{"formula": "Hg₅MgTe₆", "sg": "P3m1", "case": "uniaxial strain ε = +1.5% along [112̄0]", "xc": "DFT-HSE06", "computed smallest direct gap [eV]": 0.203}